TiGeO4 in P2_1/c, monoclinic; r2SCAN; net magnetization: 0.00 μB/atom